Computed values

Cu2Sb-type MnAlGe (P4/nmm) by LDA → total magnetic moment per atom 0.55 Bohr magnetons per atom [experiment: saturation moment per atom 0.567 μB (Cu2Sb type, spontaneous moment)]